Calculated properties

A surface Hf atom (bonded to 6 O, and to O of the adsorbate; 1.3 Å below the adsorbate-free surface's top heavy atom) beside intact adsorbed AlMe2(OiPr) on bare monoclinic HfO2(-111) (coverage 0.76 per nm²) was studied in HSE06 ΔSCF on r2SCAN+rVV10 geometries (remark: its lab check passed, but had no case like this; less sure for a transition metal in a compound), where its Hf 4f7/2 relative binding energy (substrate line set to zero) equals 0.08 eV.
Within LAK on r2SCAN geometries, an O atom (bonded to 1 In and 2 Ga; 2.59 Å from the defect) at an O vacancy with one H 3.6 Å away (charge -1; as H on metal; the missing O was bonded to 1 In and 2 Ga; the metals nearest to the vacant site are In at 1.5 Å, Ga at 1.7 Å, In at 2.5 Å, Ga at 3.0 Å and Ga at 3.3 Å) in amorphous In-Ga-O with In:Ga = 1:2 (remark: such values missed their lab check; a learned potential made the glass; metals trap two of the electrons, and in HSE06 such forms are almost never as stable as charge +1; the sign means little, as η is near 1) is found to have a ¹⁷O C_Q of 3.72 MHz.
Within r2SCAN, hexagonal WC (No. 187) (WC structure, under uniaxial tensile stress along [10-11]) is found to have a dilatation at 1% applied strain in tension of 0.6 %, a dilatation at 2.5% applied strain in tension of 1.5 %, a dilatation at 5% applied strain in tension of 3.0 %, a dilatation at 7.5% applied strain in tension of 4.5 %, a dilatation at 10% applied strain in tension of 5.9 % and a dilatation at 12.5% applied strain in tension of 7.2 %.
Within r2SCAN molecular dynamics, the recoil ejection of TiCl from the surface of initially bare TiN(100), then modified (added Cl: 1.4 per nm²) (kick along the outward normal to the group TiCl as a whole, which has 5 Ti-N bonds to the surface and whose Ti lies 2.35 Å below the highest atom, 0.71 nm² cell at 0 K, one trajectory after a recoil of 8.739 eV) is found to have a force on TiCl at 153.86 fs (positive back toward the surface) of 0.55 eV/Å and a force on TiCl at 201.58 fs (positive back toward the surface) of 0.22 eV/Å.
Within LAK + Landauer transport, N impurity at the fcc Cu Σ9 (114)[1-10] symmetric tilt GB (interstitial impurity, 0.92 impurity atoms per nm²) (remark: the same calculation in r2SCAN missed its lab check on pure metals' clean boundaries; a lower structure may exist; may not be converged) is found to have an added area-specific resistance vs. the undoped boundary of 0.137 fΩ m², a Sharvin-corrected specific resistance of 0.259 fΩ m², a mean electron reflectance of 22.7 % and a conductance per area from the Landauer formula of 0.8735 ×10¹⁵ S/m².
Within PBEsol on HSE06 geometries, a F(i)-Mg(Si) pair in 4H-SiC (4H polytype, charge +1, spin 1, on the quasi-cubic site of Si, about Cs symmetry, nucleus: Si with 4 C at 1.85 to 1.95 Å and 1 Mg at 2.58 Å, 1.87 Å from the atom with the most spin, mean of 2 alike) is found to have a Voronoi spin population of the atom of 0.013 electrons.
Within r2SCAN with semicore states, the 108 O atoms in amorphous Ga2O3 (undefected host, quenched structure no. 5) (remark: such values missed their lab check; a learned potential made the glass) is found to have an all-site mean magnitude of C_Q (e²qQ/h) for ¹⁷O of 5.19 MHz, a mean absolute ¹⁷O quadrupolar coupling constant C_Q over the 6 sites coordinated by 2 metal atoms of 5.42 MHz, a mean absolute ¹⁷O quadrupolar coupling constant C_Q over the 94 sites coordinated by 3 metal atoms of 5.39 MHz and a mean absolute ¹⁷O quadrupolar coupling constant C_Q over the 8 sites coordinated by 4 metal atoms of 2.67 MHz.
Within LC-ωPBE-D3(BJ)/SMD//B3LYP-D4, aqueous In-N scission with HBr as the etching species (In(OH)2(H2O)-NH2 cluster for InN) (via initial addition of the incoming ligand to the metal, 1 M etchant as a preformed complex, 3 added explicit waters) (remark: this method missed its lab check; the metal has fewer neighbors than in many solids, so may react far more easily than its film; the metal may hold too few waters; ωB97M-V's barriers on metals are below measured ones) is found to have a free energy of activation ΔG_act (25 °C, max. rise from reactants or any prior minimum) of 48.3 kJ mol⁻¹ and a log10 k (Eyring, per bond, k in s⁻¹, 25 °C, 1 M preassociated etchant) of 4.3.
Within DD-r2SCAN + one-dimensional multiphonon theory with HSE06 coupling, an As(Si)-As(Si) pair in Si (μ_tot(q = +2) = 0 μB, μ_tot(q = +1) = 1 μB) (remark: the pair isn't bound at some charges; other routes probably dominate; such values missed their lab check badly, and real capture can be far faster) is found to have a hole trapping cross-section at 300 K, direct multiphonon mechanism, trap charge +1 before capture of 4.1e-23 cm².
Within RPBE on r2SCAN geometries, an extra Sb atom in amorphous TiN (relaxed from the largest voids, mean over sites) (remark: not checked against measurements; a learned potential made the glass; the glass settled further at some sites; an estimate, as the glass settled further at some sites) is found to have a solution energy with respect to elemental bulk Sb of 2.48 eV.
The band of the O-H stretch of OH bonded to Si (one mode per cell) at the reacting site after the step O-HfI3* + NH3 → O-HfI2(NH2)* + HI (earlier: HfI4 binds at O-H and loses I as HI) on OH-terminated α-cristobalite SiO2(101) with 4.9 single Si-OH groups per nm² (simulation cell of 1.6 nm²) was studied in PBEsol (remark: not checked against measurements; another conformer than in r2SCAN+rVV10; the product may have lower forms), where its surface-normal component of the infrared intensity per cell equals 1.1 km/mol.
An O atom (bonded to 1 In and 2 Ga; 3.06 Å from the defect) at interstitial H (charge -1; as H on metal; nearest metals Ga at 1.9 Å, In at 1.9 Å, Ga at 3.0 Å, Ga at 3.2 Å and Ga at 3.5 Å) in amorphous In-Ga-O with In:Ga = 1:5 was studied in r2SCAN (remark: not checked against measurements; a learned potential made the glass; usually not the lowest form at this charge; without the cell's charged background, about 0.2 eV higher per unit of positive charge; with the core hole its sign may differ), where its initial-state ΔBE(O 1s) vs. the O mean in the defect-free film equals -0.27 eV and its O 1s binding energy shift without final-state effects, relative to the same atom in the absence of the defect equals 0.39 eV.
AlAs (F-43m) at 6.25% Si occupancy of the As site (1.4×10²¹ Si atoms per cm³) (periodically repeated neutral dopants, lattice constants fixed at the undoped r2SCAN values, no SOC) was studied in TASK on r2SCAN geometries (remark: the same calculation in HSE06 missed its lab check), where its calculated shift in band-gap energy when the undoped host is given as many holes, balanced by a uniform negative background charge equals 0.056 eV, its Drude effective mass of the pure host with as many valence-band holes on a homogeneous negative background equals 0.579 mₑ and its unscreened plasma energy E_p of the host crystal with the same hole density compensated by jellium instead of dopant ions equals 1.80 eV.
diffusion of the interstitial O along the metastable form of the coincidence interface of Al3Sc(111) with N-terminated wurtzite AlN(000-1) (4:13 lattice match, 13.9° rotation, strains of 3.2% and 3.2% in AlN) was studied in r2SCAN (remark: this method missed its lab check; an idealized interface; the clean interface may be only metastable), where its energy of the defect at the boundary minus that of the same defect in bulk Al3Sc equals -2.15 eV.
Within PBEsol, polar orthorhombic (Pca21) HfO2 with Lu on 6.25% of the cation sites and compensating vacancies on 1.56% of the O sites ((001) film at -2% biaxial strain, one quasi-random Hf30Lu2O63 cell, single domain, axis 1 the long one and 3 along the polarization as counted from fluorite) (remark: not checked against measurements) is found to have a stiffness coefficient C11 of 437 GPa, a stiffness coefficient C22 of 393 GPa, a stiffness coefficient C33 of 415 GPa, a stiffness coefficient C23 of 149 GPa, a stiffness coefficient C13 of 144 GPa and a stiffness coefficient C12 of 197 GPa.
an O dangling bond attached through one Si back-bond near the SiO2/Si(110) interface (5.7 Å into the amorphous SiO2 from interface 1, total charge 0, reaction: O-H → bare O + H on a nearby anion) was studied in r2SCAN + transition-state theory with a kT/h prefactor (remark: one path at one site in one model; not checked against measurements), where its log10 k_f (k_f in s⁻¹, ZPE-corrected) at 125 °C equals -18.0 and its log10 k_f (k_f in s⁻¹, ZPE-corrected) at 400 °C equals -5.1.
An O atom (bonded to 2 In and 2 Zn; 2.78 Å from the defect) at an O vacancy holding one H (charge +1; as H on metal; the missing O was bonded to 4 In and 1 Zn; nearest metals Zn at 2.1 Å, In at 2.3 Å, In at 2.3 Å, In at 2.5 Å and In at 2.7 Å) in amorphous In-Zn-O with In:Zn = 2:1 was studied in r2SCAN (remark: not checked against measurements; a learned potential made the glass; without the cell's charged background, about 0.2 eV higher per unit of positive charge; with the core hole its sign may differ), where its initial-state ΔBE(O 1s) vs. the O mean in the defect-free film equals 0.31 eV and its O 1s binding energy shift without final-state effects, relative to the same atom in the absence of the defect equals 0.17 eV.
Within HSE06, a Va(O)-La(Hf) pair in ZrHfO4 (No. 7) (polar orthorhombic phase, Hf and Zr in alternate (001) planes, charge -2, spin 1/2, on the O site with 2 Hf and 1 Zr at a mean 2.11 Å, about C1 symmetry, nucleus: O with 2 Hf at 2.12 to 2.23 Å and 2 Zr at 2.17 to 2.19 Å, 2.19 Å from the atom with the most spin) is found to have an atomic p spin population ρ_p (PAW sphere) of 0.016 electrons.
Pd in place of one Al atom 4.7 Å below the Al-terminated θ-CuAl2(001) surface was studied in RPBE on rescaled rev-vdW-DF2 geometries (remark: the same calculation in rev-vdW-DF2 missed its lab check on pure metals), where its ΔE_sub (Pd from Pd(s), Al to Al(s)) equals -0.82 eV.
Within HSE06 (relaxed in HSE06) + transition-state theory with r2SCAN prefactors, oxygen vacancy in amorphous Ga–Zn–O (Ga:Zn = 5:1) (N = 174 atoms, sample 5) (remark: a learned potential made the glass; not checked against measurements; the highest saddle's energy is only estimated; corrected for the glass's own relaxation) is found to have an activation energy for defect diffusion (charge +2, 100–400 °C) of 1.34 eV and a common logarithm of the pre-exponential diffusion constant D₀ in cm² s⁻¹, charge state +2, 100 to 400 °C of -2.1.
4H-SiC (P63mc) with Mn on 6.25% of the C sites (3.0×10²¹ cm⁻³) (periodic array of neutral dopants, site beside 4 Si (hexagonal), at the undoped r2SCAN lattice, site symmetry m, no spin-orbit coupling) was studied in r2SCAN (remark: not checked against measurements; another form is close in energy, and other methods may prefer it), where its energy shift of the top of the valence band on doping, with the cores of the host atoms lined up equals -0.210 eV, its VBM spectral weight equals 69 %, its percentage contribution of manganese to the valence band maximum (VBM) equals 5.6 % and its valence band edge spin splitting (minority minus majority) equals -0.002 eV.
the intermediate in the aqueous cleavage of the Si-N bond of Si(CH3)2(NH2)-NHSiH3 (a cluster model of SiCN) by OH⁻ with N(CH3)4⁺ (3 further explicit waters, etchant at 1 mol/L, its parts already together, associative path; at this point: adduct) was studied in ωB97M-V/SMD//B3LYP-D4, where its Wiberg bond index of the Si–N bond to the leaving group equals 0.73, its intrinsic atomic orbital (IAO) charge on the Si center equals 1.55 e, its net atomic charge of the leaving N from IAO population analysis equals -1.16 e and its Wiberg bond index (WBI) for the new Si-O bond equals 0.36.
WSi2 (C11b) (211) twin boundary with Sn on W sites (substituted for the most compressed W atom, one solute atom per 0.85 nm² of grain boundary) was studied in r2SCAN (remark: not checked against measurements), where its bulk-to-segregation-site energy difference for the solute, substitutional in bulk WSi2 as reference (negative = exothermic segregation) equals -1.15 eV.
Within r2SCAN, a Si vacancy near the interface of nitrided SiO2 on the polar faces of 4H-SiC (3.2 Å into the 4H-SiC from interface 1, the Si face, (0001), of 4H-SiC against nitrided SiO2, at a site bonded to 4 C) (remark: one site in one model; the same calculation in HSE06 missed its lab check) is found to have an effective correlation energy U for defect charge q = -2 of 0.70 eV and an effective correlation energy U for defect charge q = -3 of 0.47 eV.